Computed values

With DFT (PBEsol), we obtain for oxygen replacing nitrogen (next to 1 Ge and 2 Si) in ordered Ge0.5Si2.5N4 (I-4) (1/16 substitution) a unit-cell edge length a of 6.517 Å, a lattice parameter c of 6.613 Å, a mean dopant–neighbour distance over the 3 closest atoms of 1.879 Å and an atomic volume change ΔΩ/Ω_0 of 1.509 %.
Calculations on indium replacing tin (next to 4 Sn) in ordered Sn0.5Ge0.3Si0.2 (Cm) (1/15 substitution) with r2SCAN meta-GGA yield a unit-cell edge length a of 7.390 Å, a unit-cell edge length b of 4.268 Å, a lattice parameter c of 17.97 Å, a mean dopant–neighbour distance over the 4 closest atoms of 2.747 Å and an atomic volume change ΔΩ/Ω_0 of -0.422 %.
With DFT (PBEsol), we obtain for Al substituting for Sn (4-fold site) in SnCSi (P3m1) (1 in 8) a unit-cell edge length a of 3.586 Å, a lattice parameter c of 9.020 Å, a mean dopant–neighbour distance over the 4 closest atoms of 2.078 Å and an atomic volume change ΔΩ/Ω_0 of -2.544 %.
Calculations on aluminum replacing nickel in rock salt nickel(II) oxide (1/16 substitution) with DFT (PBE) (remark: not the ground state) yield a unit-cell edge length a of 4.216 Å, a mean dopant–neighbour distance over the 6 closest atoms of 1.946 Å and an atomic volume change ΔΩ/Ω_0 of 0.260 %.
Calculations on a sheet of Sb2STe2 with DFT (PBEsol) yield a unit-cell edge length a of 4.114 Å, a unit-cell edge length b of 7.125 Å, an average nearest-neighbour interatomic distance of 2.876 Å, a vertical height h between the lowest and highest atoms of 7.090 Å and a mean bond length at the S site for 3-fold coordination of 2.685 Å.
Calculations on mercury replacing zinc in Zn2Al3 (C2/m) (1/14 substitution) with DFT (PBEsol) yield a unit-cell edge length a of 4.835 Å, a unit-cell edge length b of 14.28 Å, a lattice parameter c of 2.790 Å, a mean dopant–neighbour distance over the 12 closest atoms of 2.881 Å and an atomic volume change ΔΩ/Ω_0 of 1.527 %.
Calculations on silicon replacing arsenic (8-fold site) in CsCu4As3 (P4/mmm) (1/12 substitution) with DFT (PBE) yield a unit-cell edge length a of 4.112 Å, a lattice parameter c of 10.09 Å, a mean dopant–neighbour distance over the 8 closest atoms of 2.423 Å and an atomic volume change ΔΩ/Ω_0 of -0.706 %.
Calculations on HfSnSi2O8 (I-4m2) with DFT (PBEsol) yield a unit-cell edge length a of 6.541 Å, a lattice parameter c of 6.014 Å, a calculated density of 6.213 g cm⁻³, an average nearest-neighbour interatomic distance of 1.713 Å and a mean bond length at the Sn site for 8-fold coordination of 2.190 Å.